DFT results

crystal  space group  system  functional  remark  result
RhPt3Sb4  P2/m  (001) surface, slab: large  RPBE  -  RPBE ΔE_ads(*H) -0.05 eV; RPBE ΔE_ads(*S) 0.12 eV; RPBE adsorption energy of H relative to that of S -0.16 eV
Mn2CoAs3  P63/mmc  (10-13) surface, slab: large  RPBE  -  RPBE ΔE_ads(*H) -0.20 eV; RPBE ΔE_ads(*S) -0.79 eV; RPBE adsorption energy of H relative to that of S 0.59 eV
CsNi10Ge6  P4/mmm  (001) surface  RPBE  -  RPBE ΔE_ads(*H) -0.13 eV
Pd5Be4P  Cmmm  (010) surface  RPBE  -  RPBE ΔE_ads(*H) -0.11 eV; RPBE ΔE_ads(*S) -0.38 eV; RPBE adsorption energy of H relative to that of S 0.27 eV
CuAu3Al2  Pmn21  (120) surface, slab: large  RPBE  -  RPBE ΔE_ads(*H) 0.16 eV; RPBE adsorption energy of CO -0.40 eV; E_ads(H) − E_ads(CO) (RPBE) 0.55 eV
Sr4WO7  P21  (001) surface  RPBE  -  RPBE ΔE_ads(*H) 0.20 eV
beta-tantalum metal  P42/mnm  -  RPBE  -  RPBE ΔE_ads(*H) -0.93 eV
Fe3CoSi4  R3  (10-11) surface  RPBE  -  RPBE ΔE_ads(*H) -0.15 eV; RPBE adsorption energy of OH -0.67 eV; E_ads(H) − E_ads(OH) (RPBE) 0.52 eV
Ir2BiSb5  C2/m  (010) surface  RPBE  -  RPBE ΔE_ads(*H) -0.03 eV
ditantalum boride  I4/mcm  (001) surface  RPBE  -  RPBE ΔE_ads(*H) -0.95 eV
Ta3Au2  I4/mmm  (001) surface, slab: large  RPBE  -  RPBE ΔE_ads(*H) 0.10 eV; RPBE ΔE_ads(*Cl) -0.73 eV; RPBE adsorption energy of H relative to that of Cl 0.83 eV
Cu7NiO4  R-3m  (11-20) surface, slab: large  RPBE  relaxed again to a volume 9% larger than its try's  RPBE ΔE_ads(*H) -0.45 eV; RPBE ΔE_ads(*Cl) -1.45 eV; RPBE adsorption energy of H relative to that of Cl 1.00 eV
thiospinel NiRh2S4  -  (100) surface  RPBE  -  RPBE ΔE_ads(*H) -0.16 eV; RPBE adsorption energy of CO -1.08 eV; E_ads(H) − E_ads(CO) (RPBE) 0.92 eV
ScTi3N4  Cmmm  (201) surface  RPBE  -  RPBE ΔE_ads(*H) 0.37 eV
MnTiN2  P4/nmm  (001) surface, slab: large  RPBE  -  RPBE ΔE_ads(*H) 0.07 eV; RPBE adsorption energy of OH 0.29 eV; E_ads(H) − E_ads(OH) (RPBE) -0.22 eV
CsHg4  I4/mmm  (103) surface  RPBE  relaxed again to an a axis 20% longer than its try's  RPBE ΔE_ads(*H) 0.62 eV
Ruddlesden-Popper bilayer calcium ruthenate  -  (100) surface  RPBE  -  RPBE ΔE_ads(*H) -0.29 eV; RPBE adsorption energy of OH 0.03 eV; E_ads(H) − E_ads(OH) (RPBE) -0.32 eV
MnPd4I  I4/mmm  (001) surface, slab: large  RPBE  -  RPBE ΔE_ads(*H) -0.08 eV
ScCo6Ge6  P6/mmm  (0001) surface  RPBE  -  RPBE ΔE_ads(*H) -0.39 eV; RPBE adsorption energy of CH3 0.70 eV; E_ads(H) − E_ads(CH3) (RPBE) -1.09 eV
Sr2NdTaO6  P21/c  (100) surface  RPBE  -  RPBE ΔE_ads(*H) 0.76 eV
Zr4ON3  Cmmm  (201) surface, slab: large  RPBE  -  RPBE ΔE_ads(*H) -0.36 eV
dithionitronium hexafluoroarsenate  C2/m  (11-1) surface  RPBE  -  RPBE ΔE_ads(*H) 0.51 eV
YPd5Cd2  I4/mmm  (001) surface  RPBE  -  RPBE ΔE_ads(*H) -0.27 eV
Ni3SnGe  Pmma  -  RPBE  −0.53 eV and −0.68 eV on other faces  RPBE ΔE_ads(*H) -0.46 eV
NiIn3  Cmcm  (010) surface  RPBE  relaxed again to a volume 8% larger than its try's  RPBE ΔE_ads(*H) 0.22 eV
TiCu2As2  P-3m1  (01-11) surface, slab: large  RPBE  -  RPBE ΔE_ads(*H) 0.59 eV; RPBE adsorption energy of CO -0.62 eV; E_ads(H) − E_ads(CO) (RPBE) 1.20 eV
LiMgNiSb  F-43m  (111) surface  RPBE  -  RPBE ΔE_ads(*H) -0.42 eV
monoclinic Cu6Sn5  -  (112) surface  RPBE  -  RPBE ΔE_ads(*H) 0.12 eV; RPBE adsorption energy of OH 0.11 eV; E_ads(H) − E_ads(OH) (RPBE) 0.01 eV
Mg2NiHg  Fm-3m  (110) surface  RPBE  -  RPBE ΔE_ads(*H) -0.37 eV
Ba3Nb2O7  I4/mmm  (001) surface, slab: large  RPBE  -  RPBE ΔE_ads(*H) -0.11 eV
Zr4CN3  R-3m  (01-18) surface  RPBE  -  RPBE ΔE_ads(*H) -0.03 eV; RPBE adsorption energy of OH -1.32 eV; E_ads(H) − E_ads(OH) (RPBE) 1.29 eV
Hf7Pd35Te12  Cmmm  (010) surface  RPBE  -  RPBE ΔE_ads(*H) 0.76 eV